First-principles data

compound & space group & theory & remark & result \\
\hline
TlPr(SeO4)2 & R-3 & r2SCAN meta-GGA & 4f levels left out & calculated smallest valence-to-conduction band separation at the same k-point 4.77 eV; calculated band-gap energy (incl. SOC) 4.72 eV; calculated E$_g$^dir (with SOC) 4.73 eV \\
ZnIn$_7$ & #225 & r2SCAN meta-GGA & - & ε$_2$ at 0.5 eV excluding the intraband (Drude) term 118; ε$_2$ at 0.75 eV excluding the intraband (Drude) term 57; ε$_2$ at 1 eV excluding the intraband (Drude) term 37; ε$_2$ at 1.25 eV excluding the intraband (Drude) term 39; ε$_2$ at 1.5 eV excluding the intraband (Drude) term 37; ε$_2$ at 2 eV excluding the intraband (Drude) term 14 \\
Ti$_6$Fe$_5$Zn & #71 & r2SCAN meta-GGA & - & Ti 3d orbital occupancy per atom 3.0; titanium 3d band centre (filled states only, Fermi level at zero) -1.88 eV; Fe 3d orbital occupancy per atom 6.9; iron 3d band centre (filled states only, Fermi level at zero) -1.96 eV; Zn 3d orbital occupancy per atom 9.9; zinc 3d band centre (filled states only, Fermi level at zero) -7.41 eV \\
Ag$_2$Au$_9$Ga & #123 & r2SCAN meta-GGA & - & average Bader volume of Ag 15.2 Å³; average Bader volume of Au 18.3 Å³; average Bader volume of Ga 12.9 Å³ \\
La$_2$Zn$_{15}$Al$_2$ & #166 & r2SCAN meta-GGA & - & lightness (L*) 87; CIELAB a* -1; b* 0.00; C* 1 \\
Sc$_2$Re$_3$Si$_4$ & #92 & r2SCAN meta-GGA & - & DOS at E$_F$ with SOC 0.27 per eV per atom \\
Sr$_2$InHfO$_6$ & #14 & r2SCAN meta-GGA & - & elastic stiffness constant C$_{44}$ 59.9 GPa; elastic stiffness constant C$_{55}$ 53.1 GPa; elastic stiffness constant C$_{66}$ 68.5 GPa; elastic stiffness constant C$_{15}$ 0.7 GPa; elastic stiffness constant C$_{25}$ -3.3 GPa; elastic stiffness constant C$_{35}$ 2.3 GPa \\
Mg$_{14}$MnFeO$_{16}$ & #47 & r²SCAN+U & - & hole effective mass along the a axis 8.8 m_e \\
Ba2Cu2Te2S & C2/m & HSE06 hybrid DFT & - & calculated smallest valence-to-conduction band separation at the same k-point 1.69 eV; calculated band-gap energy (incl. SOC) 1.46 eV; calculated E$_g$^dir (with SOC) 1.55 eV \\
SrNb$_4$Se$_8$ & #12 & r²SCAN+rVV10 & - & nearest-neighbour Nb–Se distance 2.56 Å; nearest-neighbour Sr–Se distance 2.99 Å \\
Tl$_3$Pu$_2$HfSe$_6$ & #12 & r²SCAN+rVV10 & - & site-projected magnetic moment of Pu 5.06 Bohr magnetons; site-projected magnetic moment of Hf 0.10 Bohr magnetons \\
LaSbSe & #129 & r²SCAN+rVV10 & - & zz component of the La electric-field-gradient tensor in its principal axis system 0.89 ×10²¹ V/m²; η of the EFG at La 0.00; La NQCC (absolute value) 4.46 MHz; highest nuclear quadrupole resonance frequency of lanthanum 0.955 MHz; zz component of the Sb electric-field-gradient tensor in its principal axis system -44.0 ×10²¹ V/m²; η of the EFG at Sb 0.00 \\